Ta$_2$Nb$_2$C$_3$Sb$_2$ (P-3m1, No. 164) / r2SCAN / calculated bandgap 0.00 eV
L12 HfAl3 (Pm-3m) / r2SCAN / bulk modulus 113 GPa
Zn4OTe2S (I-4) / the study of doping limits (r2SCAN, against HSE06's band edges) / E$_C$ − E$_F$ at the n-type doping limit -0.50 eV
Y2TeO6 (P212121) / HSE06 / E$_{form}$ -2.64 eV/atom
ordered Ga$_{0.75}$Al$_{0.25}$Sb$_{0.25}$As$_{0.75}$ (001) (Pmm2, No. 25) / r2SCAN / surface energy γ 0.89 J m⁻²
Rh$_2$Ti$_3$Cl$_{18}$ (I4$_1$22, No. 98) / r2SCAN+U / calculated bandgap 1.52 eV
SmScS$_3$ (Pnma, No. 62) / r2SCAN / E$_{form}$ -2.32 eV/atom
Ce$_2$ThCmO$_8$ (P4/mmm, No. 123) / r2SCAN / density 8.99 g/cm3 / signed distance to the hull of all other phases (positive above) 12 meV/atom / atomisation energy per atom 7.02 eV/atom